r2SCAN gives monoclinic (P21/c) Hf0.25Zr0.75O2 with Ce on 6.25% of the cation sites (stress-free, one quasi-random Zr23Hf7Ce2O64 cell) (remark: not checked against measurements) a mean electronic dielectric constant of 4.90.
r2SCAN predicts that Hf0.5Zr0.5O2 with the monoclinic P21/c structure and dual cation substitution by Ga (12.5%) and Nb (12.5%) (relaxed lattice parameters and positions (zero stress), one Hf12Zr12Ga4Nb4O64 SQS, no configurational averaging) (remark: not checked against measurements) has a mean electronic dielectric constant of 4.85.
PBEsol predicts that tetragonal (P42/nmc) Hf0.5Zr0.5O2:Cd with Cd at a cation-site fraction of 6.25% and compensating V_O at an O-site fraction of 3.12% (relaxed lattice parameters and positions (zero stress), one Hf15Zr15Cd2O62 SQS, no configurational averaging) (remark: not checked against measurements; the tetragonal cell is distorted, and is tetragonal only on average) has a mean electronic dielectric constant of 5.30.
PBEsol predicts that polar orthorhombic Hf0.5Zr0.5O2 (space group 29) with cation-site Ni at 6.25% and compensating O vacancies on 3.12% of the O sublattice (relaxed lattice parameters and positions (zero stress), one Hf15Zr15Ni2O62 SQS, no configurational averaging) (remark: not checked against measurements) has a mean electronic dielectric constant of 5.37.
r2SCAN predicts that tetragonal (P42/nmc) ZrO2:Y with Y at a cation-site fraction of 12.5% and compensating V_O at an O-site fraction of 3.12% (0% biaxial strain relative to the polar phase's (111) plane, lowest-energy orientation for this phase, one Zr28Y4O62 SQS cell) (remark: not checked against measurements; the tetragonal cell is distorted, and is tetragonal only on average) has a mean electronic dielectric constant of 4.90.
PBEsol gives tetragonal (P42/nmc) Hf0.5Zr0.5O2 with La on 12.5% of the cation sites and compensating vacancies on 3.12% of the O sites (clamped to the polar phase's (111) plane at 0% biaxial strain, in its own lowest orientation, one quasi-random Hf14Zr14La4O62 cell) (remark: not checked against measurements; the tetragonal cell is distorted, and is tetragonal only on average) a mean electronic dielectric constant of 5.26.
r2SCAN gives Al–Gd co-doped polar o-phase ZrO2 (Pca2_1) with Al on 6.25% and Gd on 6.25% of cation sites, compensated by vacancies on 3.12% of O sites (relaxed lattice parameters and positions (zero stress), one Zr28Al2Gd2O62 SQS, no configurational averaging) (remark: not checked against measurements; a more distorted form of the stress-free polar phase is lower) a mean electronic dielectric constant of 4.82.
r2SCAN gives Ti-doped tetragonal HfO2 (P42/nmc) with 6.25% of the cation sites substituted (-2% biaxial strain relative to the polar phase's (001) plane, lowest-energy orientation for this phase, one Hf30Ti2O64 SQS cell) (remark: not checked against measurements; the tetragonal cell is distorted, and is tetragonal only on average) a mean electronic dielectric constant of 4.76.
HSE06 gives polar orthorhombic Hf0.5Zr0.5O2 (space group 29) with cation-site Ca at 3.12% and compensating O vacancies on 1.56% of the O sublattice (relaxed lattice parameters and positions (zero stress), one Zr16Hf15CaO63 SQS, no configurational averaging) (remark: not checked against measurements) a mean electronic dielectric constant of 4.49.
LDA gives polar orthorhombic HfO2 (space group 29) with cation-site Mn at 3.12% and compensating O vacancies on 1.56% of the O sublattice (relaxed lattice parameters and positions (zero stress), one Hf31MnO63 SQS, no configurational averaging) (remark: not checked against measurements) a mean electronic dielectric constant of 5.18.
LDA gives tetragonal (P42/nmc) HfO2:Nd with Nd at a cation-site fraction of 6.25% and compensating V_O at an O-site fraction of 1.56% (0% biaxial strain relative to the polar phase's (111) plane, lowest-energy orientation for this phase, one Hf30Nd2O63 SQS cell) (remark: not checked against measurements; the tetragonal cell is distorted, and is tetragonal only on average) a mean electronic dielectric constant of 5.14.
HSE06 gives polar orthorhombic HfO2 (space group 29) with a cation-site Ce fraction of 3.12% (relaxed lattice parameters and positions (zero stress), one Hf31CeO64 SQS, no configurational averaging) (remark: not checked against measurements) a mean electronic dielectric constant of 4.46.